DFT results

According to r2SCAN, γ-tantalum oxynitride has a nearest-neighbour bond length d(Ta–N) of 1.91 Å and a nearest-neighbour bond length d(Ta–O) of 1.91 Å. At the r2SCAN with HSE06 band edges level, interstitial O in La3AgO6 (P2/m) shows a double acceptor level (-1/-2) above E$_{v}$ of 1.93 eV and a double acceptor level (-1/-2) below E$_{c}$ of 0.54 eV. According to r2SCAN, the (001) surface of Sc2GeO5 (C2/c) (ending in half a plane of O over GeO, Sc, half a plane of O and O) has a perpendicular relaxation of the outermost oxygen atoms away from the slab's central plane of -0.74 Å. According to HSE06, hydrogen in an interstitial position paired with lanthanum substituting for calcium ($\mathrm{H_{i}}$–$\mathrm{La_{Ca}}$) in α-calcium fluoride (remark: La_Ca–H_i(+2) is lower with its parts further apart) has a binding energy E$_{b}$ for Fermi level at the host's own trapped hole's level (positive if bound) of -1.26 eV and a binding energy E$_{b}$ for Fermi level in the middle of the gap (positive if bound) of -1.26 eV.